Formula, Symmetry, System, Method, Binding energy (positive if they attract) (Ca_Hf(-2) + Zr_Hf(0) → Ca_Hf–Zr_Hf(-2)) [eV]
monoclinic hafnia, P21/c, (Ca(Hf) + Zr(Hf)) complex, r2SCAN meta-GGA, 0.05